First-principles data

Calculations on the (10-10) surface plane of α-NaS (P-62m) (4.4 Å film) with PET-OMAD-S (machine-learned potential) yield a specific surface energy of 0.43 J/m².
With PBEsol, we obtain for the (110) surface plane of B2 CoFe (9.9 Å film) a specific surface energy of 2.64 J/m².
With PET-MAD-S 1.6 (machine-learned potential), we obtain for the (010) surface plane of Sc2AlIn3N6 (C2/m) (4.8 Å film) a specific surface energy of 2.25 J/m².
Calculations on the (110) surface plane of B2 RuTi (Pm-3m) (4.4 Å film) with PBEsol (remark: doubtful: it includes the strain energy of another functional's geometry) yield a specific surface energy of 2.62 J/m².